Task: estimate the transition-state theory on optB88-vdW//r2SCAN+rVV10 result for the reaction [C2F3O2]* + Ru(EtCp)2 → EtCp* + [C2F3O2]Ru(EtCp) (Ru(EtCp)2 = bis(ethylcyclopentadienyl)ruthenium) at a full inhibitor layer of CF3COOH (bound by CF3COOH + NH2* → C2O2F3* + NH3; 3.4 per nm²), less one molecule per cell, on amorphous Si3N4 with 4.3 NH2 and 4.3 NH per nm² (1.16 nm² cell, gas at 10 Pa) (remark: not checked against measurements; from a constrained structure, not a true saddle; its edge-sharing tetrahedra may be unusually reactive; one patch of a glass that a learned potential made; the final products' energy is unknown; the slab has a lower form; with estimated vibrations).
Answer: common logarithm of the net per-site reaction rate in s⁻¹ at 150 °C, competition from other reactions ignored -46.3, common logarithm of the net per-site reaction rate in s⁻¹ at 250 °C, competition from other reactions ignored -37.7 and common logarithm of the net per-site reaction rate in s⁻¹ at 350 °C, competition from other reactions ignored -31.9

Q: What does BEEF-vdW on rev-vdW-DF2 geometries give for an ordered monolayer of the alkyne C8H6 (Si-H* + R-C≡CH → Si-CH=CHR*, R = phenyl) on H–Si(111) (one H on each surface Si) (Γ = 3.91 molecules nm⁻², 2/cell) (remark: not checked against measurements)?
A: The grafting energy per molecule from the vapour onto the ungrafted surface (favourable when negative) is -2.26 eV.